Computed values

r2SCAN+rVV10 run on (101)-oriented alpha-cristobalite SiO2 with 4.9 Q3 Si-OH surface sites per nm², band of the O-H stretch of hydrogen-bonded OH bonded to Si (the higher in wavenumber of 2 such; one mode per cell) at the reacting site after the step Al-O-H* + Hf(NMe2)4 → Al-O-Hf(NMe2)3* + HNMe2 (earlier: AlMe3 monomer binds at O-H and loses Me as CH4, then H2O replaces the grafted group's Me with OH, releasing CH4 (twice)), 1.6 nm² per periodic cell (remark: such values missed their lab check in r2SCAN+rVV10; the product may have lower forms) finished: harm. freq. = 3160 1/cm, harmonic frequency ω of the deuterated analog (D for H) = 2309 1/cm